DFT results

formula & symmetry & system & theory & result \\
\hline
Pd$_{3}$Ir & P6$_{3}$/mmc & - & DFT-LDA & DOS within ~0.2 eV of E$_{F}$ 1.857 states/eV per atom \\
ZrCoAs & P4/nmm & on the lattice of ZrIrAs & GGA-PBEsol & DOS within ~0.2 eV of E$_{F}$ 1.008 states/eV per atom \\
CoFe5 & Amm2 & +2.4% uniaxial strain along [100] & r²SCAN & DOS within ~0.2 eV of E$_{F}$ 0.922 states/eV per atom; spin polarisation near the Fermi level -73.91 %; maximum atom-resolved spin moment 2.617 μ_B \\
Rh & Fm-3m & +1.2% uniaxial strain along [111] & HSE & DOS within ~0.2 eV of E$_{F}$ 0.888 states/eV per atom; average electron speed at the Fermi level 8.019 10⁵ m/s; energy difference ΔE with respect to the unstrained lattice 2.833 meV per atom; σ$_{uniaxial}$ (tensile > 0) 5.602 GPa \\
Zr$_{3}$Pd & Pm-3n & - & TM & DOS within ~0.2 eV of E$_{F}$ 1.229 states/eV per atom \\
Pt$_{2}$In$_{3}$ & P-3m1 & ε_[11-20] = -3%, uniaxial & SOGGA & DOS within ~0.2 eV of E$_{F}$ 0.247 states/eV per atom \\
TiCu$_{5}$ & F-43m & ε_[110] = +0.5%, uniaxial & r²SCAN & DOS within ~0.2 eV of E$_{F}$ 0.668 states/eV per atom; energy difference ΔE with respect to the unstrained lattice 0.190 meV per atom; σ$_{uniaxial}$ (tensile > 0) 0.947 GPa \\
PtNi2In & I-4m2 & - & rMS-RPBEl & DOS within ~0.2 eV of E$_{F}$ 1.328 states/eV per atom; average electron speed at the Fermi level 2.287 10⁵ m/s \\